Calculated properties

TiV3O8 (P1)
functional: r2SCAN+U
Pugh ratio (K/G): 2.73
vl: 8.01 km s⁻¹
sound velocity vT (shear mode): 3.97 km s⁻¹
Debye velocity: 4.46 km s⁻¹
θD: 587 K
minimum lattice thermal conductivity: 1.7 W/(m·K)

Pd6AgAu2 (C2/m)
functional: DFT-r2SCAN
remark: metallic, and in good metals electrons carry most of the heat
Pugh ratio (K/G): 3.70
vl: 4.12 km s⁻¹
sound velocity vT (shear mode): 1.84 km s⁻¹
Debye velocity: 2.07 km s⁻¹
θD: 246 K
minimum lattice thermal conductivity: 0.69 W/(m·K)

LiNbO3 (Pnma)
functional: DFT-r2SCAN
Pugh ratio (K/G): 1.12
vl: 7.38 km s⁻¹
sound velocity vT (shear mode): 4.71 km s⁻¹
Debye velocity: 5.17 km s⁻¹
θD: 702 K
minimum lattice thermal conductivity: 1.9 W/(m·K)
measured: LiNbO3 (R3c): longitudinal speed of sound 7.4 km/s, Debye temperature 571 K (from elastic constants, niobium-rich crystal); LiNbO3 (trigonal, R3c): transverse speed of sound 3.777 km/s (single crystal, 293 K, Hill average of single-crystal constants, adiabatic, resonance)

BaRuAsF (P4/nmm)
functional: DFT-r2SCAN
remark: metallic, and in good metals electrons carry most of the heat
Pugh ratio (K/G): 1.98
vl: 4.44 km s⁻¹
sound velocity vT (shear mode): 2.44 km s⁻¹
Debye velocity: 2.72 km s⁻¹
θD: 296 K
minimum lattice thermal conductivity: 0.69 W/(m·K)

SrZnSn(PO4)2 (P-1)
functional: DFT-r2SCAN
Pugh ratio (K/G): 1.67
vl: 4.32 km s⁻¹
sound velocity vT (shear mode): 2.49 km s⁻¹
Debye velocity: 2.77 km s⁻¹
θD: 339 K
minimum lattice thermal conductivity: 0.88 W/(m·K)

MnTiO3 (C2/m)
functional: r2SCAN+U
Pugh ratio (K/G): 3.01
vl: 6.25 km s⁻¹
sound velocity vT (shear mode): 3.00 km s⁻¹
Debye velocity: 3.37 km s⁻¹
θD: 442 K
minimum lattice thermal conductivity: 1.3 W/(m·K)

C10H16Cu3N10Zn (P-1)
functional: r2SCAN+rVV10
Pugh ratio (K/G): 2.53
vl: 3.86 km s⁻¹
sound velocity vT (shear mode): 1.96 km s⁻¹
Debye velocity: 2.20 km s⁻¹
θD: 301 K
minimum lattice thermal conductivity: 0.92 W/(m·K)

ErRhIn (P-62m)
functional: DFT-r2SCAN
remark: metallic, and in good metals electrons carry most of the heat
Pugh ratio (K/G): 3.54
vl: 3.84 km s⁻¹
sound velocity vT (shear mode): 1.74 km s⁻¹
Debye velocity: 1.96 km s⁻¹
θD: 213 K
minimum lattice thermal conductivity: 0.54 W/(m·K)

La6Sb5S (C2/m)
functional: r2SCAN+rVV10
remark: metallic, and in good metals electrons carry most of the heat
Pugh ratio (K/G): 1.73
vl: 4.18 km s⁻¹
sound velocity vT (shear mode): 2.39 km s⁻¹
Debye velocity: 2.65 km s⁻¹
θD: 246 K
minimum lattice thermal conductivity: 0.48 W/(m·K)

Sc3Ir2PdAl3 (P-62m)
functional: DFT-r2SCAN
remark: metallic, and in good metals electrons carry most of the heat
Pugh ratio (K/G): 5.23
vl: 4.76 km s⁻¹
sound velocity vT (shear mode): 1.86 km s⁻¹
Debye velocity: 2.11 km s⁻¹
θD: 243 K
minimum lattice thermal conductivity: 0.71 W/(m·K)

SrFe2(PO4)2 (P21/c)
functional: r2SCAN+U
Pugh ratio (K/G): 1.84
vl: 5.94 km s⁻¹
sound velocity vT (shear mode): 3.34 km s⁻¹
Debye velocity: 3.71 km s⁻¹
θD: 478 K
minimum lattice thermal conductivity: 1.3 W/(m·K)

Cs2Te2 (Pbam)
functional: r2SCAN+rVV10
Pugh ratio (K/G): 1.56
vl: 2.43 km s⁻¹
sound velocity vT (shear mode): 1.43 km s⁻¹
Debye velocity: 1.58 km s⁻¹
θD: 134 K
minimum lattice thermal conductivity: 0.24 W/(m·K)

InAlF6 (C2/m)
functional: r2SCAN+rVV10
Pugh ratio (K/G): 1.71
vl: 4.92 km s⁻¹
sound velocity vT (shear mode): 2.82 km s⁻¹
Debye velocity: 3.14 km s⁻¹
θD: 410 K
minimum lattice thermal conductivity: 1.1 W/(m·K)

Sc2GeP (Cmcm)
functional: DFT-r2SCAN
remark: metallic, and in good metals electrons carry most of the heat
Pugh ratio (K/G): 1.52
vl: 6.58 km s⁻¹
sound velocity vT (shear mode): 3.89 km s⁻¹
Debye velocity: 4.31 km s⁻¹
θD: 481 K
minimum lattice thermal conductivity: 1.1 W/(m·K)

K2Ni3Se4 (Fddd)
functional: DFT-r2SCAN
Pugh ratio (K/G): 2.37
vl: 3.03 km s⁻¹
sound velocity vT (shear mode): 1.57 km s⁻¹
Debye velocity: 1.76 km s⁻¹
θD: 183 K
minimum lattice thermal conductivity: 0.42 W/(m·K)

MoRhPd2 (P4mm)
functional: DFT-r2SCAN
remark: metallic, and in good metals electrons carry most of the heat
Pugh ratio (K/G): 2.28
vl: 5.47 km s⁻¹
sound velocity vT (shear mode): 2.88 km s⁻¹
Debye velocity: 3.22 km s⁻¹
θD: 391 K
minimum lattice thermal conductivity: 1.0 W/(m·K)